First-principles data

formula	system	functional	remark	calculated thin-slab bandgap (before the etch step, surface states included) [eV]	slab valence band maximum (VBM) including surface states, relative to vacuum, before reaction [eV]	energy of the lowest unoccupied state of the initial slab, referenced to vacuum [eV]	calculated electronic band gap of the thin slab model at the end of the step, including surface states, with any evolved gas removed [eV]	E_HOMO of the reacted slab (E_vac = 0, any gas product removed) [eV]	slab LUMO energy vs. vacuum after reaction, with any gas-phase product removed [eV]
Si(110):H (1 H per top Si)	etch step (*Si)(*SiH)2SiF + HF(g) + HF(g) → (*SiH)2SiF2 + *SiH + HF(g) (HF breaking the Si-Si back bond, with a second HF as the proton's relay), 1.25 nm² surface cell	HSE06-D3(BJ)//r²SCAN+rVV10	its k-points omit Γ, so the gap may be too wide	2.51	-5.69	-3.18	2.55	-5.94	-3.39